the elementary step Al(CH3CH(CH2)CH3)3I* + ScI2* → Al(CH3CH(CH2)CH3)2I* + Sc(CH3CH(CH2)CH3)I2* on the mixed Al/Sc termination of Al3Sc(111) was studied in rev-vdW-DF2 (remark: this method puts whole depositions too far uphill; an adsorbate has partly split), where its surface reaction energy ΔE, each adsorbate in its own cell equals -0.88 eV.

Within RPBE//r²SCAN+rVV10, the reaction PH2* → PH* + H* (decomposition of an adsorbed fragment; the group's H moves to a surface Si atom that is two bonds from its site) at two neighbouring top atoms (Si-PH2 and bare Si) on otherwise H-covered 4H-SiC(0001) (0.98 nm² cell) (remark: not checked against measurements) is found to have an energy change of the reaction of -0.25 eV.

Within rev-vdW-DF2, the decomposition CH3CH(C)CH3* → CH3C(C)CH3* + H* over Al-terminated γ-TiAl(110) (remark: not checked against measurements) is found to have a surface reaction energy ΔE, each adsorbate in its own cell of -0.03 eV.

the reaction BF* + H* → HF* + B* on W(110) was studied in RPBE//rev-vdW-DF2 (remark: not checked against measurements), where its surface reaction energy ΔE, each adsorbate in its own cell equals 2.04 eV.

Within rev-vdW-DF2, the reaction W(CO)* → W* + CO* on Si-terminated tetragonal WSi2(112) (remark: this method puts whole depositions too far uphill) is found to have a surface reaction energy ΔE, each adsorbate in its own cell of 1.33 eV.

the dissociation of adsorbed CH2CNCH2 into adsorbed CH2NCCH and H on the Ni/Si-terminated NiSi(111) surface was studied in rev-vdW-DF2 (remark: not checked against measurements; the surface itself rearranges), where its surface reaction energy ΔE, each adsorbate in its own cell equals -0.10 eV.

the splitting of RuCl(CO)* into RuCl* and CO* on the aluminum-terminated (100) face of RuAl already carrying 5.6 adsorbed iodine atoms per square nanometer (1.07 nm² cell) was studied in optB88-vdW//rev-vdW-DF2 (remark: this method puts whole depositions too far uphill; the surface itself rearranges), where its surface reaction energy ΔE, each adsorbate in its own cell equals 0.99 eV.

Within r²SCAN+rVV10//rev-vdW-DF2, hydrogen loss from adsorbed SiH2I (SiH2I* → SiHI* + H*) on the Si/Ti-terminated C54-TiSi2(131) slab with bulk axes a < b < c (remark: not checked against measurements) is found to have a surface reaction energy ΔE, each adsorbate in its own cell of -0.37 eV.

CH3NCCH2(a) → CH3N(a) + CH2C(a) on the (110) face of CsCl-prototype RuSi terminated by both Ru and Si was studied in rev-vdW-DF2 (remark: not checked against measurements), where its surface reaction energy ΔE, each adsorbate in its own cell equals -0.50 eV.

the surface reaction SiICH2CHCH2_ads → CH2CHCH2_ads + SiI_ads on CoSi2(111), Si termination was studied in optB88-vdW//rev-vdW-DF2 (remark: not checked against measurements), where its surface reaction energy ΔE, each adsorbate in its own cell equals 0.22 eV.

The reaction Si(nBu)(OH)3 → C4H11O3Si* + H* (by C-H scission; Si(nBu)(OH)3 = butyltrihydroxysilane) on clean (0001) surface of ruthenium (1.01 nm² cell) was studied in r²SCAN+rVV10 (remark: not checked against measurements), where its reaction energy to the adsorbed products relative to the separated reactants (annealed surface) equals -2.15 eV.

Within r²SCAN+rVV10//rev-vdW-DF2, the reaction Ir(EtCp)(cod)* + O* → Ir(cod)* + cyclo[C(CH2CH3)(O)CHCHCHCH]* on Ir(111) (cod: 1,5-cyclooctadiene) (remark: this method puts whole depositions too far uphill) is found to have a surface reaction energy ΔE, each adsorbate in its own cell of -2.68 eV.

The reaction Si-H* + SiH3Cl → Si-SiH3* + HCl on Si(110) at 1 ML H coverage (one H on every top-layer Si) (1.25 nm² cell) was studied in r²SCAN+rVV10 (remark: not checked against measurements), where its reaction energy from the separated reactants to the adsorbed products equals 0.57 eV, its reaction energy to the fully separated products, referenced to the separated reactants equals 0.72 eV and its desorption energy of the gaseous by-product equals 0.15 eV.

the reaction Ti(N(CH3)2)2(NH3)(Cp)* → Ti(N(CH3)2)2(Cp)* + NH3* on N/Ti-terminated TiN(100) was studied in RPBE//rev-vdW-DF2 (remark: this method puts whole depositions too far uphill), where its surface reaction energy ΔE, each adsorbate in its own cell equals -0.94 eV.

Within optB88-vdW//rev-vdW-DF2, MoCl* → Mo* + Cl* on Si-terminated Mo3Si(110) (remark: this method puts whole depositions too far uphill) is found to have a surface reaction energy ΔE, each adsorbate in its own cell of 0.93 eV.

Within rev-vdW-DF2, the reaction Ni(tmeda)Cl2* + H* → Ni(tmeda)Cl* + HCl* on Ni-terminated δ-Ni2Si(100) (axes b < a < c) (tmeda: tetramethylethylenediamine) (remark: this method puts whole depositions too far uphill) is found to have a surface reaction energy ΔE, each adsorbate in its own cell of -0.30 eV.

the surface reaction Al(CH3)3Cl_ads → Al(CH3)2Cl_ads + CH3_ads on Al3Ta(110), Al termination was studied in optB88-vdW//rev-vdW-DF2 (remark: this method puts whole depositions too far uphill), where its surface reaction energy ΔE, each adsorbate in its own cell equals -0.52 eV.

the reaction MoO(NH3)Cl* → MoO(NH3)* + Cl* on Mo/N-terminated β-Mo2N(001) was studied in RPBE//rev-vdW-DF2 (remark: this method puts whole depositions too far uphill), where its surface reaction energy ΔE, each adsorbate in its own cell equals 0.62 eV.

Within rev-vdW-DF2//r²SCAN+rVV10, the etch step *PtF5 + *F → PtF6(g) (the Pt is an adatom, and takes F from the terrace) on Pt(111) + 0.9 F nm⁻² (terrace) (1.07 nm² cell) (remark: not checked against measurements; its electronic state is in doubt) is found to have a ΔE_rxn with the product adsorbed in its lowest-energy form found of 0.11 eV.

Within rev-vdW-DF2, the surface reaction SiBr3CH3_ads → SiBr3_ads + CH3_ads on TaSi2(10-12), Si termination (remark: not checked against measurements) is found to have a surface reaction energy ΔE, each adsorbate in its own cell of -0.66 eV.

the reaction HCN* → CN* + H* on Al/Co-terminated CoAl(110) was studied in r²SCAN+rVV10//rev-vdW-DF2 (remark: not checked against measurements; the slab's lower magnetic state isn't used), where its surface reaction energy ΔE, each adsorbate in its own cell equals -0.03 eV.

the reaction Al(hfac)(CH3)* → Al(CH3)* + hfac* on Al-terminated θ-CuAl2(001) (hfac: hexafluoroacetylacetonate) was studied in RPBE//rev-vdW-DF2 (remark: this method puts whole depositions too far uphill; the surface itself rearranges), where its surface reaction energy ΔE, each adsorbate in its own cell equals 0.34 eV.

Within RPBE//r²SCAN+rVV10, the etch step (*N)SiF3 + HF(g) + NH3(g) → *NH + NH3(g) + SiF4(g) (HF breaking the last Si-N back bond, with NH3 as the proton's relay; once the site has reacted with 2 HF; the site also has a dative bond to *NH2) on amorphous Si3N4 functionalized with NH2 (4.3/nm²) and NH (4.3/nm²) (at the Si that starts bonded to F at 1.61, F at 1.61, F at 1.63, N at 1.73 and N at 2.15 Å, whose 1.73 Å bond breaks, 1.16 nm² cell) (remark: not checked against measurements; its edge-sharing tetrahedra may be unusually reactive; one patch of a glass that a learned potential made; one site of one small amorphous model; the by-product is still bonded; the surface is metastable, as it has a lower form) is found to have a reaction energy from separated reactants to adsorbed products of -1.07 eV and a ΔE for desorbing both volatile reaction products of -0.02 eV.

The reaction Si-F + HBr → Si-Br + HF of one molecule with one Si-F bond in 7 at.% F-doped silica glass (SiOF) modeled as Si36F8O68 (at one 1.58 Å bond picked as typical, with the attacked Si bonded to F at 1.58, O at 1.60, O at 1.62 and O at 1.62 Å, and the leaving F to 1 Si) was studied in r²SCAN+rVV10 (remark: this method missed its lab check on reaction energies; the glass is a bond-switching model), where its final-state energy relative to the free reactant molecule and pristine glass (by-product in the gas phase, negative if exoergic) equals 0.81 eV.

Within r²SCAN+rVV10, the reaction GaMe3 → GaMe2* + Me* (GaMe3 = trimethylgallium) at a full inhibitor layer of aniline (bound by aniline → C6H6N* + ½ H2; 2.6 per nm²) on clean (110) surface of molybdenum (1.54 nm² cell) (remark: not checked against measurements; the inhibitors move aside, over an unknown barrier) is found to have a reaction energy from the separated reactants to the adsorbed products of 0.39 eV.

Within PBE0-D3(BJ) on r²SCAN+rVV10 geometries, the reaction Si-H + H2 → Si-H + H2 of one molecule with one Si-H bond in SiN:H (amorphous, H content 20 at.%, model Si44N62H26) (at one 1.48 Å bond picked as typical, with the attacked Si bonded to 1 H and 3 N, and the leaving H to 1 Si) (remark: the same calculation in r2SCAN+rVV10 missed its lab check on reaction energies; the glass is a bond-switching model; an exchange, so it measures only a rearrangement of the glass) is found to have a final-state energy relative to the free reactant molecule and pristine glass (by-product in the gas phase, negative if exoergic) of 0.00 eV.

the dissociation of adsorbed CH2CH into adsorbed CH2C and H on the Al/Rh-terminated RhAl(110) surface was studied in RPBE//rev-vdW-DF2 (remark: not checked against measurements), where its surface reaction energy ΔE, each adsorbate in its own cell equals 0.25 eV.

Within optB88-vdW//r²SCAN+rVV10, the reaction O-H* + AlMe2(OiPr) → O-AlMe2* + iPrOH (AlMe2(OiPr) = isopropoxodimethylaluminium) at a full inhibitor layer of aniline (bound by aniline + OH* → C6H6N* + H2O; 4.5 per nm²) on a-Al2O3 with a surface OH coverage of 7.2 per nm² (1.11 nm² cell) (remark: not checked against measurements; one patch of a glass that a learned potential made; the slab has a lower form) is found to have a reaction energy from the separated reactants to the adsorbed products of -0.67 eV and a reaction energy to the fully separated products, referenced to the separated reactants of -0.50 eV.

The reaction O-H* + AlCl3 → O-AlCl2* + HCl (first ligand exchange) on OH-terminated amorphous HfO2 (6.7 OH/nm²) (1.19 nm² cell) was studied in RPBE//r²SCAN+rVV10 (remark: not checked against measurements; one patch of a glass that a learned potential made), where its reaction energy with both reactants and products at infinite separation equals -0.80 eV, its reaction energy for the lowest-energy site found, between separated reactants and separated products equals -1.24 eV, its reaction energy from separated reactants to adsorbed products, before desorption equals -0.87 eV and its desorption energy of the gaseous product equals 0.07 eV.

The reaction La-O + HF → La-F + H-O of one molecule with one La-O bond in La2O3 in non-crystalline form (at one 2.48 Å bond picked as typical, with the attacked La bonded to 7 O, and the leaving O to 4 La at angles of 93°, 98° and 103° to the bond) was studied in PBE0-D3(BJ) on r²SCAN+rVV10 geometries (remark: the same calculation in r2SCAN+rVV10 missed its lab check on reaction energies; a learned potential made the glass; other bonds change too; the search is unsure in glasses with a metal; the molecule falls apart with no barrier; the attacked bond doesn't fully break), where its E(product) − E(empty glass) − E(free molecule) equals -1.25 eV.

The reaction O-GaMe2* + NH2 → O-GaMe(CH2)* + NH3 (hydrogen abstraction by a radical; following O-H* + GaMe3 → O-GaMe2* + CH4; the grafted Ga is bonded to one O and one OH of the surface) on (101) face of α-cristobalite (SiO2) bearing 4.9 single silanols (≡Si–OH) per square nanometre (1.63 nm² cell) was studied in r²SCAN+rVV10 (remark: not checked against measurements), where its E_rxn (non-interacting reactants to non-interacting products) equals -0.30 eV, its reaction energy from isolated reactants to adsorbed products (before desorption) equals -0.97 eV and its desorption energy of the gas-phase product equals 0.67 eV.

the surface reaction SiH3CH3(a) → CH3(a) + SiH3(a) over Si-terminated PtSi(011) (axes b < a < c) was studied in RPBE//rev-vdW-DF2 (remark: not checked against measurements), where its surface reaction energy ΔE, each adsorbate in its own cell equals -1.36 eV.